I₃OP (Pmn2₁) was studied in HSE06+D3 (remark: doubtful: the cell may not be fully relaxed), where its shortest bond length from I to its first coordination sphere equals 2.412 Å and its longest I bond length in the first coordination shell equals 2.912 Å.
Au₄InSbSn₂ (Pmm2) was studied in HSE06, where its theoretical band gap Eg equals 0.00 eV.